First-principles data

BaSn2O3 (C2/c)
functional: r²SCAN
remark: without LO-TO splitting
maximum zone-center phonon frequency (no LO-TO splitting): 635 cm^-1

GaAuV4C2 (#187)
functional: PBEsol + SOC
phonon energy at which the cumulative resistivity at 77 K reaches 50% of its total: 15 meV